First-principles data

| Formula | System | Theory | Remark | Result |
|---|---|---|---|---|
| α-cristobalite SiO2(101) with 4.9 single silanols per nm² | gain peak (mostly the bend of OH bonded to Mo and Si) in the infrared difference spectrum (after less before, reacting groups only, field normal to the surface, 20 cm-1 line width) of the step Mo(CO)6 → Mo(CO)5* + CO, 1.6 nm² cell | r2SCAN+rVV10 | such values missed their lab check in r2SCAN+rVV10; the product may have lower forms | harmonic vibrational frequency 1129 cm⁻¹ |
| hydroxylated monoclinic HfO2(-111), with 2.3 terminal OH and 2.3 bridging OH per nm² | band of the Mo-O stretch of O bonded to Mo (the lower in wavenumber of 2 such; one mode per cell) at the reacting site after the step O-H* + MoOCl4 → O-MoOCl3* + HCl, 1.3 nm² cell | r2SCAN+rVV10 | such values missed their lab check in r2SCAN+rVV10; other bonds also changed, which the equation doesn't show; the product may have lower forms | harmonic vibrational frequency 928 cm⁻¹; ν̃_harm with H replaced by ²H 936 cm⁻¹ |